{"compound": "fluorine substituting for oxygen in amorphous indium gallium zinc oxide (In:Ga:Zn = 2:2:1)", "system": "at an O site originally bonded to Zn at 1.98 Å, Zn at 1.99 Å, In at 2.13 Å, In at 2.33 Å", "method": "HSE", "remark": "a learned potential made the glass; not checked against measurements; one site in one model", "transition level below conduction band (+1/-1) [eV]": -0.35}
{"compound": "gas-phase dissociation SnMe3(NCO) → SnMe2(NCO) + CH3", "method": "PBE0-D3(BJ)//ωB97X-D3(BJ)", "remark": "not checked against measurements", "bond dissociation energy at 0 K [eV]": 2.85}
{"compound": "amorphous HfO₂ with 6.7 OH/nm²", "system": "full inhibitor layer of hexamethyldisilazane (bound by SiMe3(NHSiMe3) + H* → SiC3H9* + SiC3H11N), 1.19 nm² cell, 2.5 molecules per nm²", "method": "rev-vdW-DF2//r2SCAN+rVV10", "remark": "r2SCAN+rVV10 missed its lab check on layers' densities and losses; one patch of a glass that a learned potential made; this layer may not form", "mean reaction energy per molecule [eV]": -0.66, "reaction energy of putting back the most weakly held molecule [eV]": -0.49}
{"compound": "SiCl3OH adsorbed on Si-terminated tetragonal WSi2(112)", "method": "rev-vdW-DF2", "zero-point energy change on adsorption [eV]": 0.01, "net Bader charge on the adsorbate [e]": -0.08, "work function change on adsorption (one adsorbate per 1.24 nm²) [eV]": 0.24, "highest harmonic wavenumber of the adsorbate [cm-1]": 3418}
{"compound": "F-precovered Mo(110) (10.7 F per nm²) with adsorbed Zn(C₂H₅)₂", "system": "1.12 nm² cell", "method": "RPBE//rev-vdW-DF2", "remark": "the same calculation in rev-vdW-DF2 missed its lab check on clean surfaces; the layer rearranges into a higher form than its reference, and a lower one may exist; an adsorbed state may be short-lived; the layer has a lower arrangement that the search missed", "adsorption energy (negative if bound) [eV]": -0.04}
{"compound": "α-cristobalite SiO₂(101) with 4.9 Q3 silanols (single Si-OH) per nm²", "system": "reaction O-H* + W(NtBu)2(NMe2)2 → O-W(NtBu)2(NMe2)* + HNMe2 (first ligand exchange), 1.63 nm² cell", "method": "r2SCAN+rVV10", "Bader charge of the reacting H atom at the transition state [e]": 0.59, "Bader charge of the reacting W atom at the transition state [e]": 2.47, "Bader charge of the reacting N atom at the transition state [e]": -1.21}
{"compound": "In-Zn-O in the amorphous phase (In:Zn at. ratio 1:1)", "system": "O atom (neighbours Zn at 1.96 Å (which has 4 O), In at 2.08 Å (6 O), In at 2.17 Å (5 O), Zn at 2.31 Å (5 O); 2.68 Å from the defect) at an O vacancy (charge 0; the missing O was bonded to 2 In and 1 Zn; nearest metals In at 1.7 Å, Zn at 1.7 Å, In at 1.8 Å, Zn at 3.4 Å and Zn at 3.5 Å)", "method": "r²SCAN", "remark": "such values missed their lab check; a learned potential made the glass; the sign means little, as η is near 1", "quadrupole coupling C_Q of ¹⁷O [MHz]": -2.95, "field-gradient asymmetry η": 0.90}
{"compound": "underdense amorphous InGaZnO₄ of density 5.53 g/cm³", "system": "H atom (neighbours In at 2.11 Å (which has 5 O); nearest O at 1.98 and 2.65 Å) at interstitial H (charge 0; as H on metal; nearest metals In at 2.1 Å, In at 2.7 Å, In at 2.8 Å, Zn at 3.0 Å and In at 3.4 Å)", "method": "r²SCAN", "remark": "a learned potential made the glass; this form is never the stable one in HSE06", "net s spin on the atom (in its PAW sphere) [electrons]": 0.256}